DFT results

bare Cu(111) versus bare amorphous HfO2, initial uptake of HfCl4 after the inhibitor (dimethylamino)trimethylsilane (100 Pa; a layer with a one-molecule gap in each cell wherever it stays, which leaves bare HfO2 with none), precursor gas at 10 Pa
functional: transition-state theory on optB88-vdW//r2SCAN+rVV10 (no better than guessing on published processes)
remark: r2SCAN+rVV10 missed its lab check on sticking probabilities; first steps on ideal surfaces, not a film's selectivity; one patch of a glass that a learned potential made; the limits are for a further step that takes 1 s or no time; this approach missed its lab check on selectivity; uptake on bare HfO2 may be too high
lower limit of log10 of the uptake rate on Cu(111) over that on bare HfO2 (150 °C): -8.1
lower limit of log10 of the uptake rate on Cu(111) over that on bare HfO2 (250 °C): -9.6
lower limit of log10 of the uptake rate on Cu(111) over that on bare HfO2 (350 °C): -10.6
upper limit of log10 of the uptake rate on Cu(111) over that on bare HfO2 (150 °C): 0.0
upper limit of log10 of the uptake rate on Cu(111) over that on bare HfO2 (250 °C): 0.0
upper limit of log10 of the uptake rate on Cu(111) over that on bare HfO2 (350 °C): 0.0